- InAlN2 (space group P3m1): PBE0@PBE calculated VBM–CBM gap 2.57 eV; vs experiment: Al0.5In0.5N (alloy, wurtzite, P63mc): optical gap 2.56 eV (film, sputtered on sapphire, degenerate n-type 10^20-10^21 cm-3, Burstein-Moss shifted)
- SnGeO4 (space group Pmn2_1), +3.38% shear strain between [001] and [100]: HSE06@PBE calculated VBM–CBM gap 2.36 eV
- Ag2As2S3TeSe2 (space group Cm): PBE+rVV10L calculated VBM–CBM gap 0.00 eV
- 4H-ZnS (space group P63mc), +3% shear strain between [11-20] and [1-100]: PW91 calculated VBM–CBM gap 2.16 eV; vs experiment: unstrained ZnS (4H, P63mc): band gap 3.85 eV
- In2Ga2SSe3, sheet, -0.75% biaxial strain in its plane: GLLB-SC calculated VBM–CBM gap 3.21 eV
- Li4AuInPb2 (space group R-3m): revPBE calculated VBM–CBM gap 0.00 eV
- Sc4InN5 (space group I4/m): HSE calculated VBM–CBM gap 1.98 eV
- In3AlP2As2 (space group Pmm2): GGA-PBE calculated VBM–CBM gap 0.37 eV